[r2SCAN+rVV10] sphalerite ZnTe, substitutional Cr impurity at the Zn site (Cr_Zn): Q_Bader(Cr), q = +1 = 0.99 e, Q_Bader(Cr), q = 0 = 0.91 e, Q_Bader(Cr), q = -1 = 0.69 e
[r²SCAN] rutile (TiO2), substitutional Cr impurity at the Ti site (Cr_Ti): Q_Bader(Cr), q = +2 = 2.30 e, Q_Bader(Cr), q = +1 = 2.21 e, Q_Bader(Cr), q = 0 = 2.11 e, Q_Bader(Cr), q = -1 = 1.91 e
[r²SCAN] cubic BAs (F-43m, No. 216), Cr interstitial (Cr_i): Q_Bader(Cr), q = +2 = 0.96 e, Q_Bader(Cr), q = +1 = 0.76 e, Q_Bader(Cr), q = 0 = 0.64 e
[r²SCAN] cubic SrTiO3, substitutional Cr impurity at the Ti site (Cr_Ti): Q_Bader(Cr), q = +2 = 2.29 e, Q_Bader(Cr), q = +1 = 2.21 e, Q_Bader(Cr), q = 0 = 2.08 e, Q_Bader(Cr), q = -1 = 1.88 e